{"compound": "ordered Al0.75Ga0.25Te0.25Se0.25S0.5", "space_group": "P1", "method": "DFT (PBEsol)", "volumetric mass density [g/cc]": 3.392, "mean nearest-neighbour distance [angstrom]": 2.366, "a [angstrom]": 6.925, "lattice parameter b [angstrom]": 6.926, "unit-cell parameter c [angstrom]": 10.12, "mean Al–neighbor distance (4 nearest neighbors) [angstrom]": 2.447}
{"compound": "ordered H2Mg0.5Zn0.5O2", "space_group": "C2/m", "method": "DFT (r2SCAN)", "average electron effective mass [m0]": 0.39}
{"compound": "In3Ga3S2Se4", "space_group": "Cm", "system": "ultrathin sheet, thickness of 2 layers", "method": "rev-vdW-DF2", "conduction band minimum below the vacuum level [eV]": 4.75}
{"compound": "C15 CaAl2", "space_group": "Fd-3m", "system": "O_{i} (q = 0) center, 24-atom supercell, Al-rich conditions", "method": "DFT (r2SCAN)", "remark": "doubtful: it includes the strain energy of another functional's geometry", "formation energy [eV]": -4.04}
{"compound": "InSe (indium monoselenide)", "space_group": "Pnnm", "system": "(001) face, 8.3 Å thick film", "method": "PBEsol+D3(BJ)", "calculated lowest direct band-gap energy E_dir [eV]": 1.281, "lab value": "bulk InSe (rhombohedral, R3m): smallest direct gap = 1.35 eV"}
{"compound": "PbZnO2", "space_group": "P4mm", "system": "sheet, 4 layers", "method": "DFT (LDA)", "remark": "doubtful", "work function φ [eV]": 4.54}
{"compound": "Cu", "system": "(111) film, about 10 Å thick, with Ni for the outermost Cu", "method": "DFT (r2SCAN)", "remark": "doubtful", "work function φ [eV]": 4.84}
{"compound": "ZrSSe", "space_group": "C2/m", "system": "sheet, 2 layers", "method": "DFT (PBE)", "conduction band minimum below the vacuum level [eV]": 5.27}
{"compound": "CoFe", "space_group": "Cmmm", "system": "(100) face, 6.9 Å thick film", "method": "DFT (PBEsol)", "D(E) averaged from about 0.2 eV below to about 0.2 eV above EF [states/eV per atom]": 1.055, "spin polarization ratio near the Fermi energy [%]": -78.26, "largest atomic spin magnetic moment [μ_B]": 2.933}
{"compound": "ZrO2", "space_group": "P42/nmc", "system": "(100) surface, 9.1 Å film", "method": "DFT (PBE)", "conduction band minimum below the vacuum level [eV]": 2.16, "lab value": "ZrO2 (phase not stated): electron affinity = 2.5 eV"}
{"compound": "Li11Mg", "space_group": "P-6m2", "system": "Mg_{Li} (q = 0) center (site 1 of 6), 48-atom supercell, Li-rich conditions", "method": "PW91", "remark": "doubtful: it includes the strain energy of another functional's geometry", "formation energy [eV]": -0.10}
{"compound": "ordered Pb2Hf0.5Ti0.5SnO6", "space_group": "I4mm", "method": "MACE-MPA-0 (machine-learned potential)", "cell volume per atom [A^3/atom]": 14.0}
{"compound": "PbGe", "space_group": "F-43m", "system": "As_{Ge} center, substituted fraction x = 1/16", "method": "SevenNet-0 (machine-learned potential)", "substitution energy [eV]": -0.46}
{"compound": "In2AsBi", "system": "ultrathin sheet", "method": "DFT (r2SCAN)", "remark": "doubtful", "work function φ [eV]": 4.29}
{"compound": "ordered Hg0.5Zn0.5S", "space_group": "P3m1", "method": "DFT (PBEsol)", "cell volume per atom [A^3/atom]": 22.2}
{"compound": "ordered Sc0.5Al0.5N", "space_group": "R3m", "system": "V_{Al} (q = 0) center, 28-atom supercell, elemental reference states", "method": "DFT (PBE)", "formation energy [eV]": 8.19}